Computed values

Q: What does r2SCAN+SOC give for ZrTi2Ni9 [R-3m] (remark: The undoped crystal's own electrons and holes change the coefficient by 10 μV/K or more up to 10²¹ per cm³ at 300 K, up to 10²¹ at 600 K and up to 10²¹ at 900 K, and the second set's often at heavier doping and lower temperature too. Those values, of which some even have their sign reversed, hang on the overlap, and on giving electrons and holes the same relaxation time. HSE06 gives these bands no gap)?
A: The intrinsic carrier concentration at 300 K is 8.9e+20 cm⁻³, the intrinsic carrier concentration at 600 K is 1e+21 cm⁻³ and the intrinsic carrier concentration at 900 K is 1.2e+21 cm⁻³.

Q: What does r2SCAN+SOC give for Ca2Ir2Si [C2/c] (remark: The undoped crystal's own electrons and holes change the coefficient by 10 μV/K or more up to 10²¹ per cm³ at 300 K, up to 10²¹ at 600 K and up to 10²¹ at 900 K, and the second set's often at heavier doping and lower temperature too. Those values, of which some even have their sign reversed, hang on the overlap, and on giving electrons and holes the same relaxation time. HSE06 gives these bands no gap)?
A: The intrinsic carrier concentration at 300 K is 8.1e+20 cm⁻³, the intrinsic carrier concentration at 600 K is 8.8e+20 cm⁻³ and the intrinsic carrier concentration at 900 K is 1e+21 cm⁻³.

Q: What does HSE06+SOC give for Lu3BiO3 [C2/m]?
A: The intrinsic carrier concentration at 300 K is 8.6e+15 cm⁻³, the intrinsic carrier concentration at 600 K is 2.3e+18 cm⁻³ and the intrinsic carrier concentration at 900 K is 1.8e+19 cm⁻³.

Task: estimate the r2SCAN+SOC result for Al4Sb3As [P-43m] (remark: The undoped crystal's own electrons and holes change the coefficient by 10 μV/K or more up to 10¹⁸ per cm³ at 900 K, and the second set's often at heavier doping and lower temperature too. Those values hang on the gap, and on giving electrons and holes the same relaxation time. r2SCAN usually makes a gap too narrow. HSE06 gives these bands a gap of 1.23 eV).
Answer: intrinsic carrier concentration at 600 K 1.3e+15 cm⁻³ and intrinsic carrier concentration at 900 K 7.3e+16 cm⁻³

Task: estimate the HSE06+SOC result for YNiBC [P4/nmm].
Answer: intrinsic carrier concentration at 300 K 2.4e+21 cm⁻³, intrinsic carrier concentration at 600 K 2.4e+21 cm⁻³ and intrinsic carrier concentration at 900 K 2.4e+21 cm⁻³

Task: estimate the r2SCAN+SOC result for CdInSbTe [R3m] (remark: The undoped crystal's own electrons and holes change the coefficient by 10 μV/K or more up to 10¹⁸ per cm³ at 600 K and up to 10¹⁹ at 900 K, and the second set's often at heavier doping and lower temperature too. Those values, of which some even have their sign reversed, hang on the gap, and on giving electrons and holes the same relaxation time. r2SCAN usually makes a gap too narrow. HSE06 gives these bands a gap of 0.55 eV).
Answer: intrinsic carrier concentration at 300 K 1.9e+15 cm⁻³, intrinsic carrier concentration at 600 K 1.6e+17 cm⁻³ and intrinsic carrier concentration at 900 K 9.9e+17 cm⁻³

Task: estimate the HSE06+SOC result for α-gallium germanium telluride.
Answer: intrinsic carrier concentration at 600 K 1.2e+16 cm⁻³ and intrinsic carrier concentration at 900 K 3.2e+17 cm⁻³

Q: What does HSE06+SOC give for Sr2Sb2O2Se3 [C2/m]?
A: The intrinsic carrier concentration at 600 K is 7.6e+14 cm⁻³ and the intrinsic carrier concentration at 900 K is 6.3e+16 cm⁻³.

Q: What does r2SCAN+SOC give for selenium monosulfide (SeS) [C2]?
A: The intrinsic carrier concentration at 900 K is 8.5e+15 cm⁻³.

Task: estimate the HSE06+SOC result for MgHgSe2 [Cm].
Answer: intrinsic carrier concentration at 900 K 3.8e+15 cm⁻³

Q: What does HSE06+SOC give for Sr2SnSe3 [Immm]?
A: The intrinsic carrier concentration at 900 K is 2.8e+15 cm⁻³.

Q: What does r2SCAN+SOC give for dithallium oxide (Tl2O) [R-3m] (remark: The undoped crystal's own electrons and holes change the coefficient by 10 μV/K or more up to 10¹⁸ per cm³ at 600 K and up to 10¹⁹ at 900 K, and the second set's often at heavier doping and lower temperature too. Those values, of which some even have their sign reversed, hang on the gap, and on giving electrons and holes the same relaxation time. r2SCAN usually makes a gap too narrow. HSE06 gives these bands a gap of 0.89 eV)?
A: The intrinsic carrier concentration at 600 K is 1.6e+17 cm⁻³ and the intrinsic carrier concentration at 900 K is 3.1e+18 cm⁻³.

Q: What does HSE06+SOC give for RuBi4I2 [I4/m]?
A: The intrinsic carrier concentration at 600 K is 9e+16 cm⁻³ and the intrinsic carrier concentration at 900 K is 2.4e+18 cm⁻³.

Q: What does r2SCAN+SOC give for Sr2Ca2Bi2Se [I4/mmm] (remark: The undoped crystal's own electrons and holes change the coefficient by 10 μV/K or more up to 10¹⁸ per cm³ at 900 K, and the second set's often at heavier doping and lower temperature too. Those values hang on the gap, and on giving electrons and holes the same relaxation time. r2SCAN usually makes a gap too narrow. HSE06 gives these bands a gap of 0.48 eV)?
A: The intrinsic carrier concentration at 300 K is 4e+13 cm⁻³, the intrinsic carrier concentration at 600 K is 5.1e+16 cm⁻³ and the intrinsic carrier concentration at 900 K is 8.7e+17 cm⁻³.

Q: What does HSE06+SOC give for PbSe2 [Pa-3]?
A: The intrinsic carrier concentration at 300 K is 3.5e+15 cm⁻³, the intrinsic carrier concentration at 600 K is 3.2e+17 cm⁻³ and the intrinsic carrier concentration at 900 K is 3.1e+18 cm⁻³.

Task: estimate the r2SCAN+SOC result for Ag2CdGeTe3Se [Cm] (remark: The undoped crystal's own electrons and holes change the coefficient by 10 μV/K or more up to 10¹⁸ per cm³ at 300 K, up to 10¹⁹ at 600 K and up to 10²⁰ at 900 K, and the second set's often at heavier doping and lower temperature too. Those values, of which some even have their sign reversed, hang on the gap, and on giving electrons and holes the same relaxation time. r2SCAN usually makes a gap too narrow. HSE06 gives these bands a gap of 0.50 eV).
Answer: intrinsic carrier concentration at 300 K 1.3e+17 cm⁻³, intrinsic carrier concentration at 600 K 2.4e+18 cm⁻³ and intrinsic carrier concentration at 900 K 1.2e+19 cm⁻³

Q: What does DFT-HSE06 give for Dy3AlC [Pm-3m]?
A: The intrinsic carrier concentration at 300 K is 9.2e+19 cm⁻³, the intrinsic carrier concentration at 600 K is 1.4e+20 cm⁻³ and the intrinsic carrier concentration at 900 K is 2.3e+20 cm⁻³.

Q: What does r2SCAN+SOC give for Ag2AuPS4 [Fmm2]?
A: The intrinsic carrier concentration at 900 K is 1.6e+16 cm⁻³.

Q: What does r2SCAN+SOC give for zirconium disulphide (ZrS2) [R-3m] (remark: The undoped crystal's own electrons and holes change the coefficient by 10 μV/K or more up to 10¹⁸ per cm³ at 900 K, and the second set's often at heavier doping and lower temperature too. Those values hang on the gap, and on giving electrons and holes the same relaxation time. r2SCAN usually makes a gap too narrow. HSE06 gives these bands a gap of 1.62 eV)?
A: The intrinsic carrier concentration at 600 K is 3.6e+15 cm⁻³ and the intrinsic carrier concentration at 900 K is 2.5e+17 cm⁻³.

Q: What does r2SCAN+SOC give for SrIrIn4 [Pmma] (remark: The undoped crystal's own electrons and holes change the coefficient by 10 μV/K or more up to 10²¹ per cm³ at 300 K, up to 10²¹ at 600 K and up to 10²¹ at 900 K, and the second set's often at heavier doping and lower temperature too. Those values hang on the overlap, and on giving electrons and holes the same relaxation time. HSE06 gives these bands no gap)?
A: The intrinsic carrier concentration at 300 K is 3.1e+21 cm⁻³, the intrinsic carrier concentration at 600 K is 3.1e+21 cm⁻³ and the intrinsic carrier concentration at 900 K is 3.2e+21 cm⁻³.

Task: estimate the r2SCAN+SOC result for antiperovskite Sr3PN [Pm-3m] (remark: The undoped crystal's own electrons and holes change the coefficient by 10 μV/K or more up to 10¹⁸ per cm³ at 900 K, and the second set's often at heavier doping and lower temperature too. Those values hang on the gap, and on giving electrons and holes the same relaxation time. r2SCAN usually makes a gap too narrow. HSE06 gives these bands a gap of 1.29 eV).
Answer: intrinsic carrier concentration at 600 K 2.5e+16 cm⁻³ and intrinsic carrier concentration at 900 K 6.5e+17 cm⁻³

Task: estimate the r2SCAN+SOC result for PtS [P42/m] (remark: The undoped crystal's own electrons and holes change the coefficient by 10 μV/K or more up to 10¹⁹ per cm³ at 600 K and up to 10²⁰ at 900 K, and the second set's often at heavier doping and lower temperature too. Those values, of which some even have their sign reversed, hang on the gap, and on giving electrons and holes the same relaxation time. r2SCAN usually makes a gap too narrow. HSE06 gives these bands a gap of 1.19 eV).
Answer: intrinsic carrier concentration at 300 K 1.9e+16 cm⁻³, intrinsic carrier concentration at 600 K 3.3e+18 cm⁻³ and intrinsic carrier concentration at 900 K 2.3e+19 cm⁻³

Task: estimate the HSE06+SOC result for Al6C3N2 [R-3m].
Answer: intrinsic carrier concentration at 300 K 5.4e+16 cm⁻³, intrinsic carrier concentration at 600 K 5.1e+18 cm⁻³ and intrinsic carrier concentration at 900 K 2.7e+19 cm⁻³

Task: estimate the r2SCAN+SOC result for MgScRhO4 [Imma].
Answer: intrinsic carrier concentration at 900 K 3.3e+16 cm⁻³

Q: What does HSE06+SOC give for Ag2HgSnS4 [Pmn21]?
A: The intrinsic carrier concentration at 600 K is 7.9e+14 cm⁻³ and the intrinsic carrier concentration at 900 K is 5e+16 cm⁻³.

Q: What does r2SCAN+SOC give for CGSe (CuGaSe2) [P3m1] (remark: The undoped crystal's own electrons and holes change the coefficient by 10 μV/K or more up to 10²⁰ per cm³ at 300 K, up to 10²¹ at 600 K and up to 10²¹ at 900 K, and the second set's often at heavier doping and lower temperature too. Those values, of which some even have their sign reversed, hang on the overlap, and on giving electrons and holes the same relaxation time. r2SCAN can close a real gap. HSE06 gives these bands no gap)?
A: The intrinsic carrier concentration at 300 K is 1.4e+20 cm⁻³, the intrinsic carrier concentration at 600 K is 2.3e+20 cm⁻³ and the intrinsic carrier concentration at 900 K is 3.3e+20 cm⁻³.

Q: What does HSE06+SOC give for zinc tin diphosphide (ZnSnP2) [P-4m2]?
A: The intrinsic carrier concentration at 600 K is 1.3e+14 cm⁻³ and the intrinsic carrier concentration at 900 K is 1.7e+16 cm⁻³.

Task: estimate the HSE06+SOC result for Cu2HgSiTe2S2 [C2].
Answer: intrinsic carrier concentration at 600 K 1.2e+15 cm⁻³ and intrinsic carrier concentration at 900 K 6.9e+16 cm⁻³

Q: What does HSE06+SOC give for AlSiTe3 [P-31m]?
A: The intrinsic carrier concentration at 900 K is 1.4e+16 cm⁻³.